[r2SCAN] PtPd2Ni2 (space group Immm): interband ε2 at 3 eV = 12, interband ε2 at 5 eV = 5.1
[r2SCAN] InPd8Ge2 (space group C2/m): interband ε2 at 3 eV = 10, interband ε2 at 5 eV = 6.0
[r2SCAN+rVV10] CuZnTe2 (space group R3m): interband ε2 at 3 eV = 2.2, interband ε2 at 5 eV = 13
[r2SCAN] MgAg7Al4 (space group P-3m1): interband ε2 at 3 eV = 15, interband ε2 at 5 eV = 2.7
[r2SCAN] TiV2Cr (space group P4/mmm): interband ε2 at 0.5 eV = 54, interband ε2 at 0.75 eV = 38, interband ε2 at 1 eV = 23, interband ε2 at 1.25 eV = 19, interband ε2 at 1.5 eV = 17, interband ε2 at 2 eV = 19
[r2SCAN] MnVTa2 (space group P4/mmm): interband ε2 at 3 eV = 21, interband ε2 at 5 eV = 16
[r2SCAN] CuYSi (space group I41md): interband ε2 at 0.5 eV = 24, interband ε2 at 0.75 eV = 21, interband ε2 at 1 eV = 37, interband ε2 at 1.25 eV = 34, interband ε2 at 1.5 eV = 20, interband ε2 at 2 eV = 7.0
[r2SCAN] Ru2NiB2 (space group P4/mbm): interband ε2 at 0.5 eV = 72, interband ε2 at 0.75 eV = 62, interband ε2 at 1 eV = 50, interband ε2 at 1.25 eV = 54, interband ε2 at 1.5 eV = 52, interband ε2 at 2 eV = 34
[r2SCAN+rVV10] Bi3La2Ca4O2 (space group I4/mmm): interband ε2 at 0.5 eV = 2.8, interband ε2 at 0.75 eV = 0.80, interband ε2 at 1 eV = 0.84, interband ε2 at 1.25 eV = 0.52, interband ε2 at 1.5 eV = 1.1, interband ε2 at 2 eV = 3.3
[r2SCAN+rVV10] PdRhSr6 (space group Amm2): interband ε2 at 0.5 eV = 54, interband ε2 at 0.75 eV = 37, interband ε2 at 1 eV = 28, interband ε2 at 1.25 eV = 19, interband ε2 at 1.5 eV = 16, interband ε2 at 2 eV = 9.6
[r2SCAN] Sn2Pd3As (space group Cmc21): interband ε2 at 0.5 eV = 100, interband ε2 at 0.75 eV = 57, interband ε2 at 1 eV = 43, interband ε2 at 1.25 eV = 33, interband ε2 at 1.5 eV = 30, interband ε2 at 2 eV = 21
[r2SCAN] VNi2Pd (space group I4/mmm): interband ε2 at 0.5 eV = 38, interband ε2 at 0.75 eV = 50, interband ε2 at 1 eV = 48, interband ε2 at 1.25 eV = 55, interband ε2 at 1.5 eV = 45, interband ε2 at 2 eV = 53
[r2SCAN+rVV10] Bi2La4N (space group I4/mmm): interband ε2 at 0.5 eV = 32, interband ε2 at 0.75 eV = 21, interband ε2 at 1 eV = 13, interband ε2 at 1.25 eV = 9.7, interband ε2 at 1.5 eV = 6.4, interband ε2 at 2 eV = 8.4
[r2SCAN] B33 NiHf (space group Cmcm): interband ε2 at 3 eV = 13, interband ε2 at 5 eV = 10
[r2SCAN] Al4Cr2Zr (space group I4/mmm): interband ε2 at 0.5 eV = 58, interband ε2 at 0.75 eV = 39, interband ε2 at 1 eV = 28, interband ε2 at 1.25 eV = 25, interband ε2 at 1.5 eV = 25, interband ε2 at 2 eV = 22
[r2SCAN] AgAsSe2 (space group P4mm): interband ε2 at 3 eV = 6.0, interband ε2 at 5 eV = 7.7
[r2SCAN] Y3Pt4Ga7 (space group C2/m): interband ε2 at 3 eV = 11, interband ε2 at 5 eV = 8.1
[r2SCAN] ReSrKH9 (space group Pnma): interband ε2 at 0.5 eV = 3.8, interband ε2 at 0.75 eV = 7.0, interband ε2 at 1 eV = 3.7, interband ε2 at 1.25 eV = 2.5, interband ε2 at 1.5 eV = 3.8, interband ε2 at 2 eV = 2.9
[r2SCAN] Ga2PdLa8 (space group C2/m): interband ε2 at 3 eV = 11, interband ε2 at 5 eV = 5.0
[r2SCAN] AlAgY2 (space group Fm-3m): interband ε2 at 3 eV = 10, interband ε2 at 5 eV = 3.7
[r2SCAN] MnIrPtAl (space group I-4m2): interband ε2 at 3 eV = 16, interband ε2 at 5 eV = 8.2
[r2SCAN] ScNi9Al2 (space group P4/mmm): interband ε2 at 0.5 eV = 51, interband ε2 at 0.75 eV = 54, interband ε2 at 1 eV = 52, interband ε2 at 1.25 eV = 41, interband ε2 at 1.5 eV = 42, interband ε2 at 2 eV = 29
[r2SCAN] SrLa2Ag3 (space group P4/mmm): interband ε2 at 3 eV = 7.2, interband ε2 at 5 eV = 5.6
[r2SCAN] Ni3CoSc2 (space group R-3m): interband ε2 at 3 eV = 12, interband ε2 at 5 eV = 8.6
[r2SCAN] Ga5Au3Sr2 (space group Ibam): interband ε2 at 0.5 eV = 96, interband ε2 at 0.75 eV = 40, interband ε2 at 1 eV = 31, interband ε2 at 1.25 eV = 27, interband ε2 at 1.5 eV = 24, interband ε2 at 2 eV = 18
[r2SCAN] TiCu4Zn (space group Pmmm): interband ε2 at 0.5 eV = 73, interband ε2 at 0.75 eV = 49, interband ε2 at 1 eV = 40, interband ε2 at 1.25 eV = 39, interband ε2 at 1.5 eV = 29, interband ε2 at 2 eV = 17
[r2SCAN] PtRhNiNb (space group I-4m2): interband ε2 at 3 eV = 36, interband ε2 at 5 eV = 8.8
[r2SCAN] GaMgCe (space group P-62m): interband ε2 at 3 eV = 10, interband ε2 at 5 eV = 8.0
[r2SCAN] Mg2Pd6Te (space group P-62m): interband ε2 at 3 eV = 9.4, interband ε2 at 5 eV = 5.4
[r2SCAN] Sn2Au2PdSb2 (space group C2/m): interband ε2 at 0.5 eV = 70, interband ε2 at 0.75 eV = 55, interband ε2 at 1 eV = 51, interband ε2 at 1.25 eV = 39, interband ε2 at 1.5 eV = 33, interband ε2 at 2 eV = 25
[r2SCAN+rVV10] Bi5Y (space group Cmmm): interband ε2 at 0.5 eV = 92, interband ε2 at 0.75 eV = 61, interband ε2 at 1 eV = 52, interband ε2 at 1.25 eV = 49, interband ε2 at 1.5 eV = 37, interband ε2 at 2 eV = 24
[r2SCAN] InPd6Sr2Sb (space group C2/m): interband ε2 at 3 eV = 9.8, interband ε2 at 5 eV = 3.8